formula  symmetry  case  functional  result
Ta-Ti-Al compound TaTi₂Al₆  C222  at 20 GPa  DFT-r2SCAN  longest distance from Ta to its first shell of neighbours 2.747 Å; change in volume -12.66 %
Ti-Ta-Al compound Ti₃TaAl₈  Imm2  -  DFT-PBEsol  longest distance from Ta to its first shell of neighbours 3.018 Å
TaReS2Te2  Imm2  -1.5% biaxial strain in the (010) plane  DFT-r2SCAN  longest distance from Ta to its first shell of neighbours 2.398 Å; strain normal to the (010) plane 1.660 %
W-Ta-Mo compound W₁₂TaMo  P-1  -  DFT-r2SCAN  longest distance from Ta to its first shell of neighbours 2.775 Å